Calculated properties

With DFT-HSE06, we obtain for P substituting for Se in Cd3ZnS2Se2 (space group Cmm2) (1 in 8) (remark: doubtful: it includes the strain energy of another functional's geometry) an energy of substitution of 2.8 eV. Calculations on Bi substituting for Sn in Au4Sn3 (space group I-43d) (1 in 12) with rev-vdW-DF2 (remark: doubtful: it includes the strain energy of another functional's geometry) yield an energy of substitution of 0.2 eV. With MACE-MPA-0 (machine-learned potential), we obtain for Sb on the Te site (SbTe) (site 2 of 2) in Pt3Se4Te2 (space group R3) (1 in every 8 substituted) (remark: doubtful: it includes the strain energy of another functional's geometry) an energy of substitution of 0.3 eV. With SevenNet-l3i5 (machine-learned potential), we obtain for Nb substituting for Ti in TiCr2 (space group Fd-3m) (1 in 8) an energy of substitution of 0.4 eV. Calculations on Ga on the Al site (GaAl) (site 4 of 5) in Al5NiPt3 (space group P3m1) (1 in every 20 substituted) with PET-OMat-S (machine-learned potential) yield an energy of substitution of 0.5 eV. With DFT-HSE06, we obtain for Cu on the Zn site (CuZn) (5-fold site) in Zn3Pt4ScSr2 (space group C222) (1 in every 9 substituted) (remark: doubtful: it includes the strain energy of another functional's geometry) an energy of substitution of 0.7 eV. With GAM, we obtain for Zn substituting for In in Rh2PtIn (space group P4/mmm) (1 in 8) (remark: doubtful: it includes the strain energy of another functional's geometry) an energy of substitution of 0.5 eV. With PET-OMat-S (machine-learned potential), we obtain for Al on the Zn site (AlZn) (next to 2 Ag, 2 Ti and 8 Zn) in Zn6AgTi (space group P4/mmm) (1 in every 24 substituted) an energy of substitution of 0.0 eV. With TM, we obtain for Ni on the Sn site (NiSn) in stannite SnCdCu2Se4 (1 in every 4 substituted) (remark: doubtful: it includes the strain energy of another functional's geometry) an energy of substitution of 1.4 eV. With DFT (LDA), we obtain for Cd on the In site (CdIn) in Al4InP2As3 (space group I-4m2) (1 in every 5 substituted) (remark: doubtful: it includes the strain energy of another functional's geometry) an energy of substitution of 1.0 eV. Calculations on Cu substituting for Rh in CaRhGe2 (space group C2/m) (1 in 8) with rev-vdW-DF2 (remark: doubtful: it includes the strain energy of another functional's geometry) yield an energy of substitution of 0.6 eV. Calculations on S on the P site (SP) in Ga4PAsSb2 (space group I-4) (1 in every 4 substituted) with DFT-PBEsol yield an energy of substitution of 0.3 eV.